Computed values

r²SCAN gives CsInMo2O8 (P-3m1) ([11-20] axis strained uniaxially by -1.2%) (remark: doubtful) an electron band mass of 2.56 m_e.
r²SCAN gives N-Nb2O5 (-1.2% equibiaxial strain in (001)) an electron band mass of 0.72 m_e. In experiments on Nb2O5 (α), the electron mass is 4 m_e (oxygen-deficient, n-type, Seebeck effect).
WC predicts that ordered Cs0.5K0.5Te0.5Se0.5 (P3m1) ([11-20] axis strained uniaxially by +2.4%) has an electron band mass of 0.37 m_e.
HSE predicts that ordered SrSe0.25Te0.75 (Cmmm) ([100] axis strained uniaxially by +2.4%) (remark: doubtful) has an electron band mass of 0.35 m_e.
r²SCAN gives ordered Ga0.5Al0.5Sb (Cm) an electron band mass of 0.11 m_e.
WC predicts that H3GaNF3 (Aem2) (+1.5% equibiaxial strain in (010)) has an electron band mass of 0.56 m_e.
HSE gives NaFeAlH6 (P312) (+0.75% equibiaxial strain in (0001)) an electron band mass of 1.09 m_e.
HLE16 gives ordered Hf0.8Zr0.2S1.2Se0.8 (P3m1) (pressure: 2 GPa) an electron band mass of 0.72 m_e.
TASK predicts that C2H18HgN2O12S2 (P-1) (pressure: 1 GPa) has an electron band mass of 2.28 m_e.
GGA-PBEsol gives Pb4HgS5 (R-3m) (remark: doubtful) an electron band mass of 0.17 m_e.
HSE predicts that Rb2TeBr2Cl2I2 (C2/m) ([010] axis strained uniaxially by -1.5%) (remark: doubtful) has an electron band mass of 0.59 m_e.
r²SCAN+D3(BJ)+SOC predicts that PtN2 (Pa-3) (+1.6% biaxial strain in the (001) plane, other dimensions held) has an electron band mass of 0.39 m_e.
HSE06+D3 predicts that alpha-CF4 (C2/c) has an electron band mass of 0.67 m_e.
r²SCAN gives MnTiF6 (P-1) (-1% equibiaxial strain in (010)) (remark: doubtful) an electron band mass of 5.52 m_e.
HSE06+D3(BJ) predicts that C14H16Cl2N2O6 (P-1) (pressure: 4 GPa) has an electron band mass of 6.27 m_e.
HSE predicts that CaIn2CdCl6 (R3) has an electron band mass of 0.84 m_e.